Crystal  Symmetry  System  Method  Remark  Work function [eV]  observed
Te  Cmmm  (100) surface, 6.8 Å film  optB88-vdW  doubtful  5.1  Te (amorphous): work function = 4.95 eV
CuCrBr₄  P2/m  isolated sheet, layer number N = 1  vdW-DF2  -  5.8  -
WC-type molybdenum monocarbide  -  (112̄0) face, 8.8-Å-thick slab  DFT-PBEsol  -  4.3  MoC (phase not stated): work function = 3.8 eV
CoPtNi  P2/m  (001) face, 19.2-Å-thick slab  DFT-PBE  -  5.0  -
gallium selenide (GaSe)  -  Va_Ga× in a sheet, 36-atom supercell  DFT (r2SCAN)  -  5.9  -
gallium bismuthide (GaBi)  -  (110)-oriented slab, thickness of about 11 Å, with substitution of the outermost Bi by Sb  DFT-PBEsol  -  4.3  -
MnCuCdAl  P4mm  (110) face, 4.0-Å-thick slab  DFT (LDA)  -  4.5  -
ZrN  P63/mmc  (10-10) surface, 11.0 Å film  DFT-PBEsol  -  3.4  ZrN (Fm-3m): work function = 3.9 eV
LaMn2Si2  I4/mmm  (101) surface, 3.8 Å film  DFT-PBE  -  4.6  -
MnCoPdNi  Pmm2  (110) surface, 8.5 Å film  DFT-PBEsol  -  4.9  -
Nb₃SnS₈  -  isolated sheet  WC  -  5.5  -
alpha-strontium disilicide  -  (001) face, 6.6-Å-thick slab  hybrid DFT (HSE06)  -  3.5  -
NiAs-type chromium monotelluride  P6₃/mmc  (112̄0) face, 10.1-Å-thick slab  DFT (LDA)  -  4.4  -
NiAs-type NiTe  P63/mmc  (10-10) surface, 3.4 Å film  WC  -  4.3  -
cupric oxide (CuO)  P4₂/mmc  (101) face, 7.7-Å-thick slab  revPBE+D3(BJ)  -  5.4  CuO (tenorite, C2/c): work function = 5.3 eV
TaNbP₂  Imm2  (100) face, 10.0-Å-thick slab  DFT-PBE  -  4.6  -